DFT results

| Compound | System | Method | Shortest Ag-Ir distance [Å] | Bader charge of the Ag solute [e] | Expansion normal to the boundary, relative to the clean one [Å] |
|---|---|---|---|---|---|
| Ag in fcc Ir (at the Σ5 (001) twist GB) | substituted for Ir, areal solute concentration 1.35 atoms/nm² | r2SCAN | 2.79 | 0.22 | 0.02 |